First-principles data

PBEsol predicts that Li₅CuO₂Te (P4/mmm) has a calculated smallest direct gap of 1.538 eV.
B3LYP predicts that K4HgP2 (R-3m) has a calculated smallest direct gap of 2.124 eV.
HSE06+D3 gives GeNH₆F (R3m) a calculated smallest direct gap of 6.484 eV and a hole effective mass (harmonic mean over directions) of 1.388 mₑ.
HSE06 predicts that FeAl₂ (Fddd) has a calculated smallest direct gap of 1.289 eV.
MS2 gives ScTlSe₂O₈ (P3̄m1) a calculated smallest direct gap of 4.146 eV.
HSE12 predicts that PbSnTe₂ (P1̄) has a calculated smallest direct gap of 1.006 eV.
HSE06 predicts that Rb2LiAuH6 (I4/mmm) (-1% uniaxial strain along [100]) has a calculated smallest direct gap of 3.842 eV.
HSE06 predicts that CsScH₂P₂O₈ (P2₁/c) (+3% axial strain in the [100] direction) has a calculated smallest direct gap of 6.996 eV and a hole effective mass (harmonic mean over directions) of 4.159 mₑ.